compound  space group  system  method  remark  result
CdHg3Zn4S8  #156  -  LDA  doubtful: the gap is so narrow that the bands may be crossed or inverted  theoretical bandgap energy 0.10 eV
Ir2CoAl3  #123  -  PBEsol  -  total magnetic moment per atom 0.04 μ_B/atom
VPt3Se6Te2  #156  -1% uniaxial strain along [11-20]  r2SCAN+D3(BJ)  -  average transverse strain 0.479 %
CaGa2Se2Te2  #66  +1.2% biaxial strain in the (001) plane  r²SCAN  -  directionally averaged hole effective mass (harmonic mean) 0.562 mₑ; ΔE vs. the undeformed cell 2.102 meV atom⁻¹; mean biaxial stress (tension positive) 0.954 GPa
Cd2WVN4  P-6m2  -  AM05  -  atomic volume 10.9 Å^3/atom
Sc3P2Bi  P63/mmc  -1.5% uniaxial strain along [0001]  PET-OMat-S (machine-learned potential)  -  atomic volume 21.1 Å^3/atom
Ti2Mo5  C2/m  -  EAM (force field)  -  isotropic shear modulus μ (Hill approximation) 98.64 GPa; polycrystalline Young's modulus (Hill) 254.8 GPa; νH 0.291; speed of sound (longitudinal, polycrystalline) 6.275 km/s; transverse elastic wave velocity in the polycrystal 3.405 km/s; elastic Debye temperature θD 448.4 K
Pb4CdS3Se2  I4/mmm  -  r²SCAN  -  strong-absorption onset (α = 10 μm⁻¹) 1.879 eV; reflectance R at λ = 589 nm 42.12 %; refractive index at a wavelength of 589 nm 4.558; extinction coefficient at 589 nm 0.782; refractive index at a wavelength of 193 nm 1.042; extinction coefficient at 193 nm 1.665
WFeCo4Al2  R-3m  -  MACE-MPA-0 (machine-learned potential)  -  min. optical phonon freq. at Γ (imag. as negative) 101.3 cm⁻¹
Ag2Li2TiS4  #39  -  MS-B86bl  -  conduction-band effective mass 1.34 mₑ
Sc5IrIn4  #123  -  HSE06  doubtful: it includes the strain energy of another functional's geometry  formation energy from the elements -0.67 eV per atom
Nb16CuPt  #65  +2.4% biaxial strain in the (010) plane  HSE06  -  atomic volume 17.6 Å^3/atom